amorphous InGaZnO4 (cooled at 3 K/ps), metal atom (of those within 4 Å) whose 1s level changes most at interstitial H (charge +1) by HSE06 ΔSCF on r2SCAN geometries (remark: not checked against measurements; a learned potential made the glass; most sites include a lasting rearrangement of the glass) => dispersion (1 s.d.) of zinc 2p core-level shifts among the 6 such sites occupied by zinc 0.38 eV